Computed values

PBEsol run on Al2CuTi (P-6m2, no. 187) finished: softest optical mode frequency at q = 0 (negative if unstable) = 125.6 cm^-1, c-axis electron-phonon resistivity at room temperature = 95.34 μΩ·cm, mean free path le of conduction electrons at room temperature = 9.075 nm